DFT results

Task: estimate the r²SCAN+rVV10 result for an isolated Cu adatom on Cu(100) biaxially compressed by 1.5%.
Answer: distance to the nearest Cu atom (at the easiest hop's saddle) 2.28 Å, height above the clean surface's outermost atom (at the easiest hop's saddle) 1.85 Å, Bader charge (at the easiest hop's saddle) 0.01 e and magnitude of its Hirshfeld spin moment (at the easiest hop's saddle) 0.00 μB